Computed values

formula  space group  case  method  remark  result  lab value
Li3Ca2Ni3N3  P2/m  double counting: fixed, bands: r2scan, kelvin: 600  r2SCAN+DMFT at 600 K with a fixed double counting, paramagnetic  -  PM-state E_gap (DMFT) 0.0 eV; DMFT long-time local moment along one axis in the paramagnetic state, maximum over sites 0.28 Bohr magnetons; largest unscreened (instantaneous) local moment along one axis within DMFT 1.04 Bohr magnetons  -
BaSn2Cl6  C2/m  -  r2SCAN+rVV10  -  mass density 3.63 g/cc; signed distance to the hull of all other phases (positive above) 49 meV per atom; E_coh per atom 3.67 eV atom⁻¹  -
ScInSe2(0001)  R-3m  -  r2SCAN+rVV10  may be polar  γ_surf 0.62 J m-2  -
CuCd2GaTe4  I-42m  -  r2SCAN+rVV10  -  mass density 5.90 g/cc; signed distance to the hull of all other phases (positive above) 24 meV per atom; E_coh per atom 2.87 eV atom⁻¹  -
In3AsTe3  Cm  -  HSE  -  calculated lowest direct bandgap 0.45 eV  -
CaNi4As3(1 0 0)  Pnma  no spin  r²SCAN  -  workfunction 4.61 eV  -
K6MnS4  P63mc  -  r²SCAN  -  incompressibility 25 GPa  -
Fe4Pt  I4/m  -  r2SCAN+DMFT at 600 K with a fixed double counting, paramagnetic  -  PM-state E_gap (DMFT) 0.0 eV; largest unscreened (instantaneous) local moment along one axis within DMFT 2.54 Bohr magnetons; DMFT long-time local moment along one axis in the paramagnetic state, maximum over sites 2.14 Bohr magnetons  -
Ti2Mn3Ge  P63/mmc  -  r²SCAN  -  calculated band gap 0.00 eV  -
Cs2RbAu3As2  R-3m  -  r2SCAN+rVV10  -  mass density 7.12 g/cc; signed distance to the hull of all other phases (positive above) 32 meV per atom; E_coh per atom 3.05 eV atom⁻¹  -
Ti6GaC4  Cmcm  -  PBEsol+DMFT at 600 K with a fixed double counting, paramagnetic  -  PM-state E_gap (DMFT) 0.0 eV; DFT+DMFT mass enhancement factor 1.14; Sommerfeld coefficient γ per formula unit from DMFT 14.6 mJ/(mol K²); largest unscreened (instantaneous) local moment along one axis within DMFT 1.58 Bohr magnetons; DMFT long-time local moment along one axis in the paramagnetic state, maximum over sites 0.18 Bohr magnetons  -
zinc-blende aluminum nitride  -  -  r2SCAN+rVV10  -  enthalpy of formation -1.65 eV atom⁻¹  AlN (P63mc): formation enthalpy -318 kJ/mol (298.15 K)
Ba4FeNbO8  P21/c  -  r2SCAN+U  -  incompressibility 80 GPa  -
Li2MgH4  Pbam  -  r2SCAN+rVV10  -  mean atomic volume 9.3 Å³ per atom  -
Sc3GaN  Pm-3m  -  r²SCAN  -  incompressibility 119 GPa  -
Fe5Ga2Si(1 0 -2)  C2/m  -  r²SCAN  -  γ_surf 1.70 J m-2  -
BaSbO2Cl  Cmcm  -  r²SCAN  -  mass density 5.15 g/cc; signed distance to the hull of all other phases (positive above) -49 meV per atom; E_coh per atom 4.64 eV atom⁻¹  -
GdFeSi  P4/nmm  -  r²SCAN  -  site magnetic moment (max.) 7.27 Bohr magnetons; μ_0M_s 1.14 T; magnitude of the spin polarisation of the Fermi-level density of states 0.00 %; magnetic energy difference ΔE = E_other − EFM (lowest-energy other order) -19 meV per magnetic atom  saturation moment per atom 2.37 μB (PbFCl type)
cubic PZO  -  -  r²SCAN  -  mass density 7.99 g/cc; signed distance to the hull of all other phases (positive above) 92 meV per atom; E_coh per atom 6.06 eV atom⁻¹  density 7.9826 g/cm³ (cubic perovskite, 520 K, X-ray density from lattice constant)
RbSi2O4(OH)  C2/m  -  diffusion Monte Carlo on cohesion (with LDA's fixed nodes, against r2SCAN)  -  cohesive energy correction ΔE_coh from diffusion quantum Monte Carlo -0.02 eV atom⁻¹  -
Ba2NbO4  I4/mmm  -  r²SCAN  -  G-modulus 55 GPa; Young's modulus 143 GPa  -
Sr2SnS5(0 4 1)  P21212  -  r²SCAN  -  VBM depth below vacuum 4.26 eV  -
yttrium chromite  Pnma  -  derived from the RPA on the spins' coupling (on r2SCAN+U's orbitals)  -  RPA stabilization energy of the lowest antiferro- or ferrimagnetic order over FM 28 meV per magnetic atom  -
double perovskite Sr2GdRuO6  -  -  r²SCAN  not an altermagnet  current spin polarization P (maximized over direction) 0.00 %; maximum altermagnetic splitting ΔE_max 0.00 eV; average altermagnetic spin splitting 0.000 eV  -
ordered Sr0.5Ca0.5P  P-62m  -  r²SCAN  -  mass density 3.00 g/cc; signed distance to the hull of all other phases (positive above) -4 meV per atom; E_coh per atom 3.93 eV atom⁻¹  -
Heusler Pd2MnGe  Fm-3m  -  r²SCAN  -  site magnetic moment (max.) 4.11 Bohr magnetons; μ_0M_s 0.85 T; magnitude of the spin polarisation of the Fermi-level density of states 6 %; magnetic energy difference ΔE = E_other − EFM (lowest-energy other order) 29 meV per magnetic atom  saturation moment per atom 0.8 μB
gadolinium titanate(3 3 1)  Fd-3m  -  r²SCAN  -  γ_surf 1.17 J m-2  -
Y3Ag  Pnma  -  r²SCAN  -  G-modulus 22 GPa; Young's modulus 58 GPa  -
titanium tritelluride  P21/m  -  optB86b-vdW  -  mass density 6.66 g/cc; signed distance to the hull of all other phases (positive above) 24 meV per atom; DOS(EF) 0.39 per eV per atom  -
Li2BeI4  I-4  -  HSE  -  calculated lowest direct bandgap 4.94 eV; bandgap calculated with spin–orbit coupling (SOC) 4.58 eV  -
Zr5CuBi3  P63/mcm  -  r²SCAN  -  G-modulus 63 GPa; Young's modulus 159 GPa  -
Sc3AsSe3  I4132  no spin  r2SCAN+rVV10  -  enthalpy of formation -1.86 eV atom⁻¹  -